With PBE, we obtain for InLiPt₂ (P4/mmm, no. 123) a density of states N(E) averaged over approximately EF ± 0.2 eV of 0.304 states/eV per atom and a ⟨vF⟩ of 8.114 10⁵ m/s.
Calculations on CoFe₇ (Cmmm, no. 65) with PW91 yield a density of states N(E) averaged over approximately EF ± 0.2 eV of 0.910 states/eV per atom, a spin polarization around the Fermi energy of 23.35 % and a maximum site-projected spin moment of 2.467 Bohr magnetons.
Calculations on Nb₂CSi (R-3m, no. 166) with LAK yield a density of states N(E) averaged over approximately EF ± 0.2 eV of 0.565 states/eV per atom and a ⟨vF⟩ of 4.190 10⁵ m/s.
With WC, we obtain for Fe2Ni (Cmme) a density of states N(E) averaged over approximately EF ± 0.2 eV of 1.074 states/eV per atom, a spin polarization around the Fermi energy of 3.49 % and a maximum site-projected spin moment of 2.329 Bohr magnetons.
Calculations on VB (Fm-3m, no. 225) with LDA yield a density of states N(E) averaged over approximately EF ± 0.2 eV of 0.259 states/eV per atom, a ⟨vF⟩ of 4.546 10⁵ m/s, a Hill-averaged shear modulus GH of 164.1 GPa, an E_Hill of 407.4 GPa, a c11 of 623.5 GPa and a c12 of 82.50 GPa.
Calculations on GeSi₃C (R3m, no. 160) with PBE yield a density of states N(E) averaged over approximately EF ± 0.2 eV of 0.102 states/eV per atom.
Calculations on YAgTe₂ (P4/mmm, no. 123) (at 1 GPa) with PBE yield a density of states N(E) averaged over approximately EF ± 0.2 eV of 0.309 states/eV per atom and a ⟨vF⟩ of 5.140 10⁵ m/s.
With PBE, we obtain for AgMo3 (Cmmm) a density of states N(E) averaged over approximately EF ± 0.2 eV of 0.691 states/eV per atom, a ⟨vF⟩ of 5.615 10⁵ m/s, a Hill-averaged shear modulus GH of 42.87 GPa, an E_Hill of 119.9 GPa, an unscreened plasma energy averaged over polarisation directions of 6.396 eV and a ⟨ρλ⟩ (orientational average) of 8.056 10⁻¹⁶ Ω m².